At the GGA-PBEsol level, AlGa3P2Sb2 in Pm shows a bulk modulus K of 66 GPa.